DFT results

Formula	Symmetry	System	Functional	Remark	Result
IrV	-	(110) film, about 8 Å thick, with Pt for the outermost Ir	r2SCAN	doubtful	D(E) averaged from about 0.2 eV below to about 0.2 eV above E_F 0.964 states/eV per atom; spin polarization around the Fermi energy -0.77 %; largest on-site spin moment 1.552 μB
WTiO4(010) slab	Cmmm, No. 65	13.7 Å slab	r2SCAN	-	D(E) averaged from about 0.2 eV below to about 0.2 eV above E_F 0.657 states/eV per atom
ordered W0.5Mo0.5(100) slab	Cmmm, No. 65	6.3 Å slab	PBEsol	-	D(E) averaged from about 0.2 eV below to about 0.2 eV above E_F 1.315 states/eV per atom
TiVS2(010) slab	Pmc21, No. 26	17.4 Å slab	PBEsol	-	D(E) averaged from about 0.2 eV below to about 0.2 eV above E_F 0.655 states/eV per atom
CoPtNi(001) slab	P2/m, No. 10	19.2 Å slab	vdW-DF-cx	-	D(E) averaged from about 0.2 eV below to about 0.2 eV above E_F 1.255 states/eV per atom; spin polarization around the Fermi energy -65.34 %; largest on-site spin moment 1.864 μB
AgCuAl2(11-20) slab	R3m, No. 160	5.8 Å slab	vdW-DF	-	D(E) averaged from about 0.2 eV below to about 0.2 eV above E_F 0.366 states/eV per atom
LiCoAs(001) slab	P4/nmm, No. 129	12.1 Å slab	r2SCAN	-	D(E) averaged from about 0.2 eV below to about 0.2 eV above E_F 0.745 states/eV per atom
PdNiSi2	P21	(001) surface, 9.3 Å film	PBEsol	-	D(E) averaged from about 0.2 eV below to about 0.2 eV above E_F 0.436 states/eV per atom
SnCu	-	(10-10) surface slab, around 7 angstroms thick, outermost tin swapped out for tantalum	r2SCAN	-	D(E) averaged from about 0.2 eV below to about 0.2 eV above E_F 1.002 states/eV per atom
LiMoC2(11-20) slab	R-3m, No. 166	6.1 Å slab	LDA	-	D(E) averaged from about 0.2 eV below to about 0.2 eV above E_F 0.251 states/eV per atom
rutile RuO2	-	-	LDA	-	D(E) averaged from about 0.2 eV below to about 0.2 eV above E_F 0.576 states/eV per atom
ordered PtGe0.5Si0.5(010) slab	Pmc21, No. 26	6.1 Å slab	PBE	-	D(E) averaged from about 0.2 eV below to about 0.2 eV above E_F 0.572 states/eV per atom
PtCuAl4	R-3m	(11-20) surface, 8.2 Å film	PBEsol	-	D(E) averaged from about 0.2 eV below to about 0.2 eV above E_F 0.416 states/eV per atom
IrO2(100) slab	P42/mnm, No. 136	9.0 Å slab	PBEsol	-	D(E) averaged from about 0.2 eV below to about 0.2 eV above E_F 0.716 states/eV per atom
D023 ZrAl3(100) slab	-	8.0 Å slab	r2SCAN	-	D(E) averaged from about 0.2 eV below to about 0.2 eV above E_F 0.496 states/eV per atom
LiFeP(100) slab	P4/nmm, No. 129	5.5 Å slab	PBE	doubtful	D(E) averaged from about 0.2 eV below to about 0.2 eV above E_F 0.909 states/eV per atom
NaNiSe2(001) slab	C2/c, No. 15	4.9 Å slab	PBEsol	-	D(E) averaged from about 0.2 eV below to about 0.2 eV above E_F 0.741 states/eV per atom
γ-TiCu(110) slab	P4/nmm, No. 129	8.8 Å slab	LDA	-	D(E) averaged from about 0.2 eV below to about 0.2 eV above E_F 0.860 states/eV per atom
HfTiS2Se2	Pm, No. 6	2D slab, 2-layer-thick film	LDA (VWN)	doubtful	D(E) averaged from about 0.2 eV below to about 0.2 eV above E_F 0.138 states/eV per atom
CuInAl(110) slab	Fmmm, No. 69	6.6 Å slab	PBEsol	-	D(E) averaged from about 0.2 eV below to about 0.2 eV above E_F 0.371 states/eV per atom
PdPb2	I4/mcm	-	PBEsol	-	D(E) averaged from about 0.2 eV below to about 0.2 eV above E_F 0.526 states/eV per atom
L11 NiCu	-	-	PBE	-	D(E) averaged from about 0.2 eV below to about 0.2 eV above E_F 0.855 states/eV per atom; average Fermi velocity 3.495 10⁵ m/s
C49 TiSi2(001) slab	-	7.2 Å slab	PBEsol	doubtful	D(E) averaged from about 0.2 eV below to about 0.2 eV above E_F 0.460 states/eV per atom
NiFe(11-20) slab	P-6m2, No. 187	8.6 Å slab	LDA	-	D(E) averaged from about 0.2 eV below to about 0.2 eV above E_F 1.145 states/eV per atom; largest on-site spin moment 2.881 μB